Computed values

A Ga atom (bonded to 4 O; to 5 O without the defect; 2.88 Å from the defect) at interstitial H (charge -1; as a hydroxyl; nearest metals Zn at 2.2 Å, Zn at 2.4 Å, In at 2.8 Å, Ga at 2.9 Å and Zn at 3.1 Å) in amorphous InGaZnO4 was studied in r²SCAN (remark: not checked against measurements; a learned potential made the glass; metals trap two of the electrons, and in HSE06 such forms are almost never as stable as charge +1; includes a lasting rearrangement of the glass; without the cell's charged background, about 0.2 eV higher per unit of positive charge; with the core hole its sign may differ), where its initial-state Ga 1s binding-energy shift (relative to its element's mean in the defect-free film) equals 0.23 eV and its initial-state Ga 1s binding-energy shift (relative to the same atom without the defect) equals 0.54 eV.